Simulation summary

Calculations on Ir(hfac)(CO)2 adsorbed on Ir(211) precovered with 7.7 CO per nm² (1.82 nm² cell, hfac: hexafluoroacetylacetonate) with rev-vdW-DF2 (remark: it may split as it lands) yield an intramolecular Ir–O bond length of the adsorbed species of 2.12 angstrom and a d_max(C-F) within the adsorbate of 1.36 angstrom.

Calculations on migration of the Cr interstitial in TaTiN2 (I4_1/amd) (an ordered alloy) with r2SCAN yield a Q_Bader(Cr), lowest-energy state of 0.47 e, a Cr magnetic moment in the lowest-energy configuration of 0 μ_B, a relaxation volume Ω_rel of the lowest-energy state of 18.1 Å3, a minimum Cr-N distance in the ground state of 1.91 angstrom, a minimum Cr-Ti distance in the ground state of 2.07 angstrom and a minimum Cr-Ta distance in the ground state of 2.46 angstrom.